Calculated properties

formula & system & theory & remark & (+2/+1) charge transition level above the VBM of amorphous In$_{2}$O$_{3}$ [eV] & E$_{C}$ − E$_{t}$ (+2/+1, a-In$_{2}$O$_{3}$) [eV] & (+2/+1) charge transition level above the VBM of amorphous HfO$_{2}$ [eV] & E$_{C}$ − E$_{t}$ (+2/+1, a-HfO$_{2}$) [eV] & (+2/0) charge transition level above the VBM of amorphous In$_{2}$O$_{3}$ [eV] & E$_{C}$ − E$_{t}$ (+2/0, a-In$_{2}$O$_{3}$) [eV] \\
\hline
oxygen vacancy near the a-HfO$_{2}$/a-In$_{2}$O$_{3}$ interface & 1.0 Å from interface 1 in a-HfO$_{2}$, coordinated by 3 Hf and 1 In & HSE06 hybrid DFT & one site in one model; one charge is only metastable; not converged with the cell's size; a lower structure may be missing; this method missed its lab check & 3.12 & -1.08 & 3.41 & 2.14 & 3.00 & -0.97 \\